Calculated properties

When interstitial nitrogen near the interface of SiO<sub>2</sub> on Si<sub>3</sub>N<sub>4</sub> (within amorphous SiO<sub>2</sub>, 1.7 Å off interface 1, attached to 3 Si in charge state q = +1, to 2 Si in charge state q = -3) is calculated with HSE06 (remark: one site in one model; a metastable level; includes a wider rearrangement of the stack; the defect moves or rebonds away from this site; not converged with the cell's size; its depth differs with its charge; this method missed its lab check), the vertical level above valence band of amorphous Si3N4 (charge -2 to -3) is 3.09 eV, the relaxation energy after the vertical transition (charge -2 to -3) is 1.32 eV and the mass-weighted displacement ΔQ between the charge states (-2/-3) is 3.1 amu^½ Å.